{"compound": "polar orthorhombic (Pca21) Hf0.5Zr0.5O2 with Al on 12.5% of the cation sites and W on 6.25% of the cation sites", "system": "stress-free, one quasi-random Hf13Zr13Al4W2O64 cell, single domain, axis 1 the long one and 3 along the polarization as counted from fluorite", "method": "r2SCAN+rVV10", "remark": "not checked against measurements", "C11 [GPa]": 223, "C22 [GPa]": 347, "C33 [GPa]": 357, "C23 [GPa]": 113, "C13 [GPa]": 52, "C12 [GPa]": 86}
{"compound": "MoSi2", "space_group": "I4/mmm", "system": "freestanding 1.81 nm thick membrane with (110) surface orientation, made, slab of 8 atomic layers, ordered H adlayer (5.6 atoms/nm²) on the top surface", "method": "PBEsol on rescaled r2SCAN geometries", "Fermi-level DOS normalized per conductor atom [states/(eV atom)]": 0.217}
{"compound": "clean Ru(0001) surface", "system": "phenylphosphonic acid adsorbed, 1.01 nm² of surface per supercell", "method": "transition-state theory on r2SCAN+rVV10", "E_a(molecular desorption, 250 °C) in the Arrhenius rate law [eV]": 3.89, "log10 of the frequency factor for molecular desorption in s⁻¹ at 250 °C": 19.5, "log10 of the first-order rate constant for molecular desorption in s⁻¹ at 150 °C": -26.9, "log10 of the first-order rate constant for molecular desorption in s⁻¹ at 250 °C": -18.0, "log10 of the first-order rate constant for molecular desorption in s⁻¹ at 350 °C": -12.0, "log10 of the first-order rate constant for molecular desorption in s⁻¹ at 450 °C": -7.7}
{"compound": "isolated slab with 8 metal-atom layers built from bulk P42/nmc HfO2 in the (100) orientation", "system": "reference cell for hkl: 3.6 × 3.6 × 5.2 Å, adsorbate loading per face: 3 H2O per 37 Å²", "method": "one-shot HSE06 on r2SCAN+rVV10 orbitals and geometries", "remark": "the same calculation in r2SCAN+rVV10 missed its lab check; it may have no barrier to the lower form; rough, as the bare film leaves this phase; only metastable", "total-energy change on adsorption per H2O added to the pristine slab (negative if stabilizing) [eV]": -1.043}
{"compound": "reaction 3 Mo(s) + SiH4(g) → Mo3Si(s) + 2 H2(g)", "method": "RPBE//rev-vdW-DF2", "remark": "not checked against measurements", "reaction energy from total electronic energies [eV]": -1.24, "reaction free energy at 200 °C with each gas at 1 bar [eV]": -1.74, "reaction free energy at 300 °C with each gas at 1 bar [eV]": -1.83, "reaction free energy at 400 °C with each gas at 1 bar [eV]": -1.93}
{"compound": "Ca/Zr co-doped zinc-blende Al0.75Sc0.25N (4.17% Ca and 4.17% Zr, as fractions of cation sites)", "system": "zero pressure, one Al32Sc12Zr2Ca2N48 SQS", "method": "r2SCAN+rVV10", "remark": "not checked against measurements", "relative energy with respect to the wurtzite phase [meV per formula unit]": 126.5}
{"compound": "H loss from SiHBr* to give SiBr* and H* on Si-terminated C49-TiSi2(021) (a axis shortest, b axis longest)", "method": "harmonic transition-state theory on r2SCAN+rVV10//rev-vdW-DF2", "remark": "the same calculation in rev-vdW-DF2 missed its lab check on barriers", "log10(k_f/s⁻¹) at 200 °C": 10.0, "log10(k_f/s⁻¹) at 300 °C": 10.5, "log10(k_f/s⁻¹) at 400 °C": 11.0, "300 °C reverse rate constant per site at unit coverages, log10(k/s⁻¹)": 5.8}
{"compound": "the gas-phase ion-pair formation e⁻ + Al(GeH3)Cl2 → AlCl2⁻ + GeH3⁺ + e⁻", "method": "r2SCAN-D4//ωB97X-D3(BJ)", "remark": "not checked against measurements", "reaction threshold energy from thermochemistry at 0 K [eV]": 8.84}